## Heusler DyAg2In
r2SCAN meta-GGA results
interband imaginary permittivity ε″ at 3 eV: 11
interband imaginary permittivity ε″ at 5 eV: 7.2

## monoclinic TiSbS$_{4}$ (space group C2/m)
r2SCAN+rVV10 results
interband imaginary permittivity ε″ at 0.5 eV: 0.02
interband imaginary permittivity ε″ at 0.75 eV: 0.19
interband imaginary permittivity ε″ at 1 eV: 2.4
interband imaginary permittivity ε″ at 1.25 eV: 11
interband imaginary permittivity ε″ at 1.5 eV: 10
interband imaginary permittivity ε″ at 2 eV: 5.2

## Sc3HfIr2 (space group Pmc21)
r2SCAN meta-GGA results
interband imaginary permittivity ε″ at 0.5 eV: 71
interband imaginary permittivity ε″ at 0.75 eV: 44
interband imaginary permittivity ε″ at 1 eV: 28
interband imaginary permittivity ε″ at 1.25 eV: 19
interband imaginary permittivity ε″ at 1.5 eV: 19
interband imaginary permittivity ε″ at 2 eV: 19

## trigonal Sc$_{3}$PdPt$_{2}$ (space group P-3m1)
r2SCAN meta-GGA results
interband imaginary permittivity ε″ at 0.5 eV: 61
interband imaginary permittivity ε″ at 0.75 eV: 22
interband imaginary permittivity ε″ at 1 eV: 15
interband imaginary permittivity ε″ at 1.25 eV: 13
interband imaginary permittivity ε″ at 1.5 eV: 8.4
interband imaginary permittivity ε″ at 2 eV: 6.4